First-principles data

FeRhF6 (iron rhodium fluoride) (P-31c) | HSE06 hybrid DFT | calculated direct gap E_g^dir 3.25 eV
K4PoSe (P4/mmm) | r2SCAN+rVV10 | effective mass of electrons in the (001) plane 0.32 m_e | electron effective mass along the c axis 0.29 m_e
double perovskite Ca2O6SiTi | r2SCAN meta-GGA | O NQR frequency ν_NQR (highest line) 0.923 MHz
SrPt2InSi (P4/nmm) | r2SCAN meta-GGA | average Bader charge of Sr 1.44 e | average Bader charge of Pt -1.41 e | average Bader charge of In 0.38 e | average Bader charge of Si 1.00 e
Ca-Pd-Sn compound Ca8PdSn2 (C2/m) | r2SCAN meta-GGA | shear modulus 17.8 GPa | Young's modulus (Y) 44.5 GPa | Poisson ratio 0.25 | crystal density 3.20 g/cm3 | K 28.5 GPa | universal elastic anisotropy index 1.3
Sr-Ir-Pd-Sn compound Sr2Ir3PdSn4 (P-4m2) | r2SCAN meta-GGA | calculated band gap with SOC 0.00 eV
Cs3PaU2O9 (cesium protactinium uranium oxide) (P-3m1) | r2SCAN meta-GGA | mean Bader basin volume V_Bader of Cs 27.6 Å³ | mean Bader basin volume V_Bader of Pa 15.8 Å³ | mean Bader basin volume V_Bader of U 15.5 Å³ | mean Bader basin volume V_Bader of O 14.0 Å³
YNiRhSi2 (yttrium nickel rhodium silicide) (I-4m2) | HSE06 hybrid DFT | calculated VBM–CBM gap 0.00 eV
Li-Sr-Ag compound Li5Sr2Ag5 (Pmmm) | r2SCAN meta-GGA | mean Bader basin volume V_Bader of Li 4.0 Å³ | mean Bader basin volume V_Bader of Sr 22.9 Å³ | mean Bader basin volume V_Bader of Ag 38.6 Å³
Cs2MnNb6Cl18 (cesium manganese niobium chloride) (R-3) | r2SCAN+U | V/N 24.3 A^3/atom
KTl2InBr4 (potassium thallium indium bromide) (P2/m) | r2SCAN+rVV10 | conduction-band effective mass 0.35 m_e
Pr-Fe-Bi compound Pr6Fe13Bi (I4/mcm) | r2SCAN meta-GGA | V/N 20.0 A^3/atom
Y2Pt2In3 (C2/m) | r2SCAN meta-GGA | principal EFG component V_zz at the Y site -3.79 ×10²¹ V/m² | electric field gradient asymmetry η at the yttrium nucleus 0.96
Cu-Au-Al compound Cu2AuAl (I4/mmm) | r2SCAN meta-GGA | bandwidth of hyperbolic dispersion 0.00 eV | average interband dielectric loss factor ε″ over the 800–2500 nm band 26
Ca5Ni (Pnma) | r2SCAN meta-GGA | per-atom electron population of the occupied Ni(3d) states 9.2 | E_F-referenced center of mass of the occupied Ni 3d partial DOS -1.41 eV
HfPd2Au4 (C2/m) | r2SCAN meta-GGA | N(E_F) including spin-orbit coupling 0.20 per eV per atom